Simulation summary

Compound & Space group & Functional & Formation energy [eV/atom] \\
\hline
tetragonal Mg₂ZrAg₃ & P4/mmm, tetragonal & r2SCAN & -0.14 \\
tetragonal RbCoO₂ & I4̄2d, tetragonal & r²SCAN+U & -1.39 \\
tetragonal La₂Ce₂H₉ & I4/mmm, tetragonal & r2SCAN & -0.70 \\
rhombohedral Tl₄CeY₃S₈ & R3̄m, rhombohedral & r²SCAN+rVV10 & -1.72 \\
monoclinic ScPdAu₄ & C2/m, monoclinic & r2SCAN & -0.50 \\
orthorhombic Y₄Ni₁₃C₄ & Cmmm, orthorhombic & r2SCAN & -0.34 \\
rhombohedral Ti₂W₃ & R3̄m, rhombohedral & r2SCAN & -0.04 \\
hexagonal Hf₄AuSiC₂ & P6̄m2, hexagonal & r2SCAN & -0.82 \\